According to HSE06 hybrid DFT, a neutral yttrium-on-manganese antisite defect in Y3Mn2Ge7 (P2/m) (24-atom host supercell) has a D(E) averaged from about 0.4 eV below to about 0.4 eV above E_F of 0.343 states/eV per atom, a near-E_F spin polarization of -7.43 %, a net magnetic moment of the simulation cell (spin only) of 6.834 μ_B and a maximum site-projected spin moment of 3.384 μ_B.